crystal & space group & functional & result \\
\hline
Cs8H3S & R-3m, No. 166 & r²SCAN & crystal density 2.63 g/cm³; ΔE vs. competing phases 36 meV per atom; atomisation energy per atom 1.69 eV/atom; total density of states (TDOS) at EF 0.26 per eV per atom \\
Na2NiAl10O17 & R3m, No. 160 & r²SCAN & crystal density 3.50 g/cm³; atomisation energy per atom 6.05 eV/atom \\